Simulation summary

Crystal; Symmetry; System; Theory; Shortest bond length of Pb at the dislocation core in the 0 charge state [Å]; Löwdin Q(Pb), core site, charge state 0 [e]; Distance from the dislocation core center to the most stable site, q = 0 [Å]; Excess Voronoi volume of its most stable site in the clean dislocation core, for charge state 0 [%]
Si; Fd-3m; Pb on Si's site at the 30° Shockley partial, Burgers vector 1/6⟨112⟩, line along ⟨110⟩, glide plane (111), core structure: glide set, with its core atoms paired along the line, one defect per 15.4 Å of line; DFT (r2SCAN); 2.57; 0.08; 3.3; 5.3